Crystal; Space group; System; Method; Remark; Electron affinity χ [eV]
Gd2SiO5; P21/c; (010) surface, ending in O over GdO, from the bulk band edges; r2SCAN; -; 2.0
tetragonal Ba₃SrS₄(111) slab; P4/mmm, no. 123; BaS-terminated, with SrS beneath, from the bulk band edges; HSE06; -; 1.9
BaCa6O(PO4)4; R-3m; (11-20) surface, ending in 2 Ca over 4 O, from the bulk band edges; HSE06; -; -1.0
monoclinic C₁₆H₃₆Ag₂N₄O₅(201̄) slab; C2, no. 5; H-terminated, with H and CH₅N beneath, from the bulk band edges; HSE06; -; 0.1
monoclinic Fe₂Se₃S(001) slab; Pm, no. 6; S-terminated, with Fe beneath, from the bulk band edges; HSE06; -; 3.9
CaZn(CO3)2; R-3; (01-12) surface, ending in half a plane of O over C, O, half a plane of O and CaZn, from the bulk band edges; r2SCAN; -; 2.6
trigonal SrAg₂S₂(0001) slab; P3̄m1, no. 164; Ag-terminated, with S beneath, from the bulk band edges; HSE06; -; 3.5
chalcopyrite copper gallium disulfide(110) slab; I4̄2d, no. 122; CuGaS₂-terminated, with CuGaS₂ beneath, from the bulk band edges; HSE06; -; 3.9
monoclinic Ag₅Hg₄P₈Cl₅(001) slab; C2/m, no. 12; terminated by half a plane of Ag, with 2 Cl beneath, from the bulk band edges; HSE06; -; 4.8
orthorhombic LaYO₃ (lanthanum yttrium oxide); Ibca, no. 73; (101) facet, YO₂-terminated, with La₂O₂ beneath, from the bulk band edges; r2SCAN; -; 0.4
cubic AlNb₄Te₄Se₄(100) slab; F4̄3m, no. 216; Te₂Se₂-terminated, with Nb beneath, from the bulk band edges; HSE06; -; 4.5
Na2AuBi; Cmcm; (310) surface, ending in Na over Bi, Na and 2 Au, from the bulk band edges; HSE06; -; 2.1
monoclinic Ca₂ScMoO₆(001) slab; P2₁/c, no. 14; terminated by 2 O, with ScMo beneath, from the bulk band edges; r2SCAN+U; -; 3.7
monoclinic CsNb(PO₄)₂(101) slab; C2/m, no. 12; O-terminated, with O and 2 O beneath, from the bulk band edges; HSE06; -; 4.5
orthorhombic ZrSe₃ (zirconium triselenide); Cmcm, no. 63; (010) facet, terminated by 2 Se, with Zr beneath, from the bulk band edges; HSE06; -; 4.8
monoclinic Sb₂F₇(101) slab; P2₁/m, no. 11; F-terminated, with 3 F beneath, from the bulk band edges; HSE06; -; 3.7
tetragonal Sr₂ScO₃F(001) slab; P4/nmm, no. 129; F-terminated, with Sr beneath, from the bulk band edges; HSE06; -; -0.3
triclinic C₁₃H₁₀CdFNO₅(011) slab; P1̄, no. 2; O-terminated, with 2 H beneath, from the bulk band edges; HSE06; -; 3.0
SrGa2B2O7; Cmcm; (110) surface, ending in O over GaO2, from the bulk band edges; HSE06; -; 1.8
gamma-manganese tetraphosphide(110) slab; -; terminated by half a plane of P, with P and MnP beneath, from the bulk band edges; HSE06; -; 3.8
triclinic Gd₄Hf₃O₁₂(12̄0) slab; P1̄, no. 2; O-terminated, with O, O and O beneath, from the bulk band edges; r2SCAN; -; 1.6
rhombohedral Ba₂ZnTeO₆(0001) slab; R3̄m, no. 166; terminated by half a plane of Zn, with BaO₃ beneath, from the bulk band edges; r2SCAN; -; 1.3
trigonal Ba₆PtRu₂O₁₂Cl₂(101̄0) slab; P3̄m1, no. 164; Ba₃OCl-terminated, with O beneath, from the bulk band edges; r2SCAN; -; 2.2
tetragonal BaPr₂MnS₅(101) slab; I4/mcm, no. 140; Pr-terminated, with S beneath, from the bulk band edges; HSE06; 4f levels left out; 2.6
tetragonal CO₂ (carbon dioxide); P4₂/mnm, no. 136; (100) facet, O-terminated, with C beneath, from the bulk band edges; HSE06; -; 1.7
SrHfVO5; C2/c; (100) surface, ending in O over O and SrHfVO, from the bulk band edges; r2SCAN+U; -; 3.5
tetragonal V₄Co₅Sb₅(312) slab; I4̄, no. 82; Co-terminated, with V₄Co₃Sb₄ beneath, from the bulk band edges; r2SCAN; -; 3.9
rhombohedral Ca₂Ti₇O₁₆(0001) slab; R3̄, no. 148; terminated by 3 O, with 3 Ti beneath, from the bulk band edges; HSE06; -; 4.1
trigonal HgCdTe₂(101̄0) slab; P3m1, no. 156; HgTe-terminated, with CdTe beneath, from the bulk band edges; r2SCAN+rVV10; -; 5.1
orthorhombic ZnInF₃(041) slab; Cmcm, no. 63; F-terminated, with In, Zn, F and F beneath, from the bulk band edges; r2SCAN+rVV10; -; 4.7
HgCN2; P21/c; (011) surface, ending in Hg over N, C and N, from the bulk band edges; r2SCAN+rVV10; -; 3.7
tetragonal Ba₃Sn₂O₇(001) slab; I4/mmm, no. 139; O-terminated, with Ba beneath, from the bulk band edges; HSE06; -; 1.2